Calculated properties

According to r²SCAN+rVV10, the reaction N-H* + N-InMe2* → (N)2InMe* + CH4 (later ligand exchange; following N-H* + InMe3 → N-InMe2* + CH4; the grafted In is bonded to one N and two NH2 of the surface) on β-Si3N4(0001) terminated with 6.0 NH2 and 6.0 NH groups per nm² (1.50 nm² cell) (remark: charges from the smooth valence density) has a net Bader charge of the reacting N at the TS of -1.69 e, a net Bader charge of the reacting H at the TS of 0.37 e, a net Bader charge of the reacting In at the TS of 1.53 e and a net Bader charge of the reacting C at the TS of -0.33 e.
At the r²SCAN+rVV10 level, the etch step *GaCl2 + HCl(g) → *GaCl2-Cl + H (on 1 N), where Cl is shared with Ga and Ga (HCl splitting its H-Cl bond) on GaN (0001) slab carrying 0.75 Cl per top Ga (1.05 nm² cell) (remark: the polar slab has an unscreened field; the saddle covers only a later part of the step) shows a Bader charge on the reacting N atom in the transition state of -1.59 e, a Bader charge on the reacting Ga atom in the transition state of 1.70 e, a Bader charge on the reacting Cl atom in the transition state of -0.49 e and a Bader charge on the reacting H atom in the transition state of 0.38 e.